Q: What does DFT-r2SCAN give for NaTb(SO₄)₂·H₂O (space group P3₁21, #152)?
A: The powder d_eff is 0.00 pm/V, the d_max for E(2ω) ∥ E(ω) is 0.01 pm/V and the nonlinear optical Miller delta δ_M is 0.001 pm/V.